With PBEsol, we obtain for Zn3CdSi4As8 (C2) a ΔH<sub>f</sub> of -0.14 eV/atom.
Calculations on a neutral O interstitial in Sr3Ni3Ga4 (R3m) (30-atom cell, from the pure elements) with PBEsol yield an E<sub>f</sub> of -3.45 eV.